Calculated properties

formula & symmetry & system & method & remark & result \\
\hline
4H-SiC & P6$_3$mc & Al-on-Si substitution complexed with a vacancy on the C sublattice, on the hexagonal site of C and the quasi-cubic site of Si, net spin 1 μB at charge 0 and 0 μB at charge -1 & hybrid DFT (HSE06) & the spin is unsure; such energies were too low in their lab check & vertical emission energy for radiative electron capture at charge state 0 0.25 eV; vertical optical transition energy for electron ionization at q = -1 1.30 eV; E$_{em}$^vert (h⁺ capture, initial q = -1) 1.84 eV; vertical hole photoionization energy of the defect in charge state 0 2.89 eV \\
monoclinic ZrO2 & P21/c & Pd on Zr's site, net spin 1 μB at charge -1 and 0 μB at charge -2, in a metastable form at charge -2 & DD-r²SCAN & a lower electronic state was found; the host also self-traps holes; such values missed their lab check & E$_{em}$^vert (h⁺ capture, initial q = -2) 2.55 eV; vertical hole photoionization energy of the defect in charge state -1 4.68 eV \\
corundum (Al$_2$O$_3$) & - & Ag-on-Al substitution, net spin 1 μB at charge -1 and 0 μB at charge -2 & HISS & such values missed their lab check & vertical emission energy for radiative electron capture at charge state -1 3.52 eV; vertical optical transition energy for electron ionization at q = -2 6.75 eV; E$_{em}$^vert (h⁺ capture, initial q = -2) 2.70 eV; vertical hole photoionization energy of the defect in charge state -1 5.93 eV \\
HfZrO$_4$ & Pc & Al-on-Hf substitution, net spin 1 μB at charge 0 and 0 μB at charge -1 & hybrid DFT (HSE06) & the same atoms are lower as another defect; such energies were too low in their lab check & vertical emission energy for radiative electron capture at charge state 0 3.07 eV \\